| Compound | Space group | System | Method | Remark | Substitutional energy [eV] |
|---|---|---|---|---|---|
| Ta3Nb5As3P5 | P1 | phosphorus-site bismuth (BiP) (next to 6 Nb), 1 in 10 | SG4 | doubtful: it includes the strain energy of another functional's geometry | 3.78 |
| WCrO4 | Cmmm | Bi substituting for W, 1 in 4 | BLYP | not the ground state; doubtful: it includes the strain energy of another functional's geometry | 3.47 |
| lanthanum bismuth arsenide (La4BiAs2) | P21/m | arsenic-site lead (PbAs), 1 in 8 | PBEsol | - | 2.29 |
| cadmium gallium tin arsenide (CdGa2SnAs4) | I-42m | tin-site scandium (ScSn), 1 in 5 | PBEsol | doubtful | -0.72 |
| MgSc2In | Cmcm | Cd substituting for In, 1 in 12 | HSE06 | - | 0.60 |
| TaPtSSe3 | P3m1 | selenium-site antimony (SbSe) (site 3 of 3), 1 in 12 | MS1 | doubtful: it includes the strain energy of another functional's geometry | 0.88 |
| InGaAlSb3 | P3m1 | Hg substituting for In (site 1 of 2), 1 in 6 | LDA | doubtful: it includes the strain energy of another functional's geometry | 0.64 |
| scandium zirconium arsenide (ScZr2As) | Cmcm | arsenic-site antimony (SbAs), 1 in 6 | HSE06 | doubtful: it includes the strain energy of another functional's geometry | 1.16 |
| intermetallic Sc3ZnAl2 | P4/mmm | zinc-site lithium (LiZn), 1 in 4 | r2SCAN | - | 0.83 |
| Mo2SeTe3 | P2/m | P substituting for Se, 1 in 4 | r2SCAN | doubtful: it includes the strain energy of another functional's geometry | 1.14 |
| Zr2Co | I4/mcm | Hf substituting for Zr, 1 in 16 | r2SCAN | - | -0.05 |
| intermetallic Zr2Zn3Al3 | Pmmm | zirconium-site hafnium (HfZr), 1 in 8 | PBEsol | - | 0.35 |
| intermetallic MgPt2Al | I4/mmm | magnesium-site silver (AgMg), 1 in 8 | PBEsol | - | 1.31 |
| SrPd6Sb4 | P-6m2 | K substituting for Sr, 1 in 6 | PBEsol | - | 1.56 |
| Mn2AlB2 MAB phase | - | aluminum-site magnesium (MgAl), 1 in 5 | r2SCAN+rVV10 | doubtful: it includes the strain energy of another functional's geometry | 1.01 |
| Ga5PAs3Sb | R3m | Te substituting for As (site 1 of 3), 1 in 12 | HSE06 | doubtful: it includes the strain energy of another functional's geometry | 1.15 |
| Ag2HgSnS2Te2 | C2 | mercury-site thallium (TlHg), 1 in 4 | WC | doubtful: it includes the strain energy of another functional's geometry | 0.35 |
| strontium tin fluoride (Sr2SnF8) | C2/m | tin-site germanium (GeSn), 1 in 4 | SOGGA11 | doubtful: it includes the strain energy of another functional's geometry | 0.48 |
| B2 TiCo | - | titanium-site molybdenum (MoTi), 1 in 16 | r2SCAN | - | 0.97 |
| intermetallic YNiZn4 | P-6m2 | zinc-site cadmium (CdZn) (6-fold site), 1 in 24 | r2SCAN | - | 0.59 |
| Ga4Al4N7P | Pm | Pb substituting for Al (site 1 of 4), 1 in 8 | r2SCAN+SOC | doubtful: it includes the strain energy of another functional's geometry | 5.72 |
| NiAs-type ScTe | - | scandium-site cadmium (CdSc), 1 in 24 | r2SCAN | - | 1.94 |
| iridium oxide (IrO2) | P42/mnm | iridium-site zirconium (ZrIr), 1 in 8 | rSCAN | doubtful: it includes the strain energy of another functional's geometry | -7.27 |
| copper mercury tin telluride (Cu2HgSnTe4) | I-42m | mercury-site phosphorus (PHg), 1 in 4 | HSE06 | doubtful: it includes the strain energy of another functional's geometry | 2.61 |